crystal, symmetry, functional, volume [Å3/atom]
D022 vanadium trialuminide, "I4/mmm, No. 139", HSE06 hybrid DFT, 14.4